DFT results

PBE predicts that orthorhombic magnesium germanium nitride (biaxially strained by -2.25% in the (001) plane) has a V/N of 11.7 Å³/atom.
PBE gives GeSi5 [Pm, monoclinic] ([010]–[001] shear strain: +1.2%) a reciprocal of the direction-averaged inverse hole effective mass of 0.202 m_e.
HSE06@PBE predicts that Sr2PbSnO6 [C2/m] (+3% biaxial strain in the (001) plane) has a calculated band gap of 1.54 eV.
PBEsol gives BiAlO3 [R3m] (+1.2% biaxial strain in the (0001) plane) a V/N of 11.3 Å³/atom.